{"formula": "Mg2 Te3 Zn1", "sg": "Cmc2_1, orthorhombic", "xc": "HSE06", "computed energy band gap [eV]": 2.96}
{"formula": "Ga1 O4 Ru1", "sg": "Cmmm, orthorhombic", "xc": "r2SCAN", "computed energy band gap [eV]": 0.45}
{"formula": "La3 Sb1 Se4 Sr1", "sg": "C2/c, monoclinic", "xc": "r2SCAN", "computed energy band gap [eV]": 1.19}
{"formula": "Nb7Ge3", "sg": "P63/mmc", "xc": "r2SCAN", "computed energy band gap [eV]": 0.00}